Calculated properties

1. amorphous In14Te86: r²SCAN+rVV10 (remark: a learned potential made the glass; this method failed its lab check; its conductivities tend to be low) Allen-Feldman thermal conductivity (100 K) 0.132 W/(m K), Allen-Feldman thermal conductivity (150 K) 0.137 W/(m K), Allen-Feldman thermal conductivity (200 K) 0.139 W/(m K), Allen-Feldman thermal conductivity (250 K) 0.139 W/(m K), Allen-Feldman thermal conductivity (400 K) 0.140 W/(m K), Allen-Feldman thermal conductivity (500 K) 0.141 W/(m K)
2. amorphous cobalt-tantalum-boron (72 at.% Co, 16 at.% Ta and 12 at.% B): DFT-r2SCAN (remark: a learned potential made the glass) density 10.7 g/cm³
3. amorphous Si2N2O, Ni-for-Si substitution (Ni_Si), mean over sites, Fermi level at the valence band's top, against fcc Ni and Si: DFT-r2SCAN (remark: the same calculation in HSE06 failed its lab check in oxides; a learned potential made the glass) formation energy (charge +1) 6.03 eV, formation energy (charge 0) 5.89 eV, formation energy (charge -1) 6.67 eV, formation energy (charge -2) 8.60 eV
4. amorphous Ta2O5, interstitial Cu atom (Cu_i), mean over sites: DFT-HSE06 (remark: this method failed its lab check; a learned potential made the glass) transition level above valence band (+3/+2) 0.59 eV, transition level below conduction band (+3/+2) 4.29 eV, transition level above valence band (+2/+1) 2.48 eV, transition level below conduction band (+2/+1) 2.40 eV
5. amorphous In2O3, Ge-for-In substitution (Ge_In), mean over sites: DFT-HSE06 (remark: this method failed its lab check; a learned potential made the glass; only 2 of 6 sites gave a value) transition level above valence band (+1/-1) 2.91 eV, transition level below conduction band (+1/-1) -0.85 eV
6. amorphous (Zr0.44Ge0.37Hf0.19)O2: r²SCAN with HSE06's shift (remark: a learned potential made the glass) calculated Tauc gap 5.250 eV, refractive index at 633 nm 1.997
7. amorphous Al22.9Hf18.7O31.5N26.9: r²SCAN+rVV10 (remark: a learned potential made the glass; this method failed its lab check; its conductivities tend to be low) Allen-Feldman thermal conductivity (600 K) 1.03 W/(m K)
8. amorphous Si25.6Na8.7Ba5.1O60.6: r²SCAN+rVV10 (remark: a learned potential made the glass) electronic dielectric constant 2.35, static dielectric constant 6.32